Q: What does PBEsol+U give for hexagonal copper indium sulfide (P63/mmc, #194)?
A: The hole mass (harmonic mean over directions) is 0.682 m_e, the shear modulus (Hill average) is 10.93 GPa, the Young's modulus (Hill average) is 31.12 GPa, the elastic constant C11 is 82.83 GPa and the elastic constant C12 is 38.07 GPa.
As measured, CuInS2 (roquesite, I-42d) has a hole mass of 1.3 m_e (Hall effect).

Q: What does DFT (PBEsol) give for monoclinic B8N7P (Pm, #6)?
A: The lattice constant a is 4.591 Å, the lattice constant b is 2.634 Å, the lattice constant c is 8.794 Å, the density is 3.418 g/cm³, the mean distance to the nearest neighbour is 1.581 Å and the β of the conventional cell is 100.1 °.

Task: estimate the DFT (PBEsol) result for cubic RbSrLaMoO6 (F-43m, #216).
Answer: formation energy -2.66 eV/atom

Task: estimate the DFT (PBEsol) result for trigonal magnesium germanium nitride (P3m1, #156) (under biaxial strain of -0.8% in the (0001) plane) (remark: doubtful: the gap is so narrow that the bands may be inverted).
Answer: hole mass (harmonic mean over directions) 0.405 m_e